1. SnNa4O3 [P1, #1], neutral V_Na (site 4 of 4), 32-atom cell, from the pure elements: MS2 (remark: doubtful: it includes the strain energy of another functional's geometry) formation energy 2.17 eV